ordered Cd0.5Zn0.5Br2, freestanding sheet, on the lattice of CdZnCl4 by PBE+U -> ionization potential 6.67 eV